First-principles data

When CdGeAs2 (I-42d) is measured, the density is 5.6 g/cm³ (crystalline state). With r2SCAN+rVV10, we obtain for chalcopyrite cadmium germanium arsenide a volumetric mass density of 5.58 g/cm³, an E$_{hull}$ (compound itself excluded from the hull) of -15 meV/atom and a cohesive energy per atom of 3.01 eV/atom.

Calculations on Y$_{3}$SbO$_{6}$ [I2$_{1}$3, no. 199] with DFT-r2SCAN yield a volumetric mass density of 5.30 g/cm³, an E$_{hull}$ (compound itself excluded from the hull) of 128 meV/atom and a cohesive energy per atom of 6.37 eV/atom.

Calculations on Rb$_{4}$MgCr$_{3}$Cl$_{12}$ [Im$\bar{3}$, no. 204] with r2SCAN+rVV10 yield a volumetric mass density of 3.22 g/cm³ and a cohesive energy per atom of 3.56 eV/atom.

Calculations on In$_{2}$SiTe$_{5}$ [P$\bar{1}$, no. 2] with r2SCAN+rVV10 yield a volumetric mass density of 5.12 g/cm³, an E$_{hull}$ (compound itself excluded from the hull) of 83 meV/atom and a cohesive energy per atom of 3.06 eV/atom.

With DFT-r2SCAN, we obtain for Ba2CaMnSe4 [P4/mmm] a volumetric mass density of 4.56 g/cm³, an E$_{hull}$ (compound itself excluded from the hull) of 271 meV/atom and a cohesive energy per atom of 4.20 eV/atom.

Calculations on Ni$_{2}$SiO$_{5}$ [P2$_{1}$/c, no. 14] with r2SCAN+U yield a volumetric mass density of 4.73 g/cm³, an E$_{hull}$ (compound itself excluded from the hull) of 148 meV/atom and a Fermi-level density of states of 0.05 per eV per atom.

With DFT-r2SCAN, we obtain for Sc$_{5}$C$_{3}$As [Cmcm, no. 63] a volumetric mass density of 4.01 g/cm³, an E$_{hull}$ (compound itself excluded from the hull) of 12 meV/atom, a cohesive energy per atom of 5.95 eV/atom and a Fermi-level density of states of 0.05 per eV per atom.

Calculations on InGeO [P42/mcm] with DFT-r2SCAN yield a volumetric mass density of 5.53 g/cm³, an E$_{hull}$ (compound itself excluded from the hull) of 22 meV/atom and a cohesive energy per atom of 4.05 eV/atom.